The calcium–carbon complex (Ca<sub>Al</sub>–C<sub>N</sub>) in aluminium nitride (charge +1, spin 1/2, about Cs symmetry, nucleus: N with 4 Al at 1.85 to 1.90 Å, 2.82 Å from the atom with the most spin, mean of 2 alike) was studied in DD-PBE0 on HSE06 geometries (remark: this charge is never the stable one), where its ¹⁴N isotropic hyperfine coupling constant equals 3.30 MHz, its nitrogen-14 anisotropic hyperfine parameter (A∥ − a)/2 equals 3.45 MHz, its C<sub>Q</sub>(¹⁴N) equals 0.14 MHz and its atomic spin population (Voronoi partitioning) equals 0.060 electrons.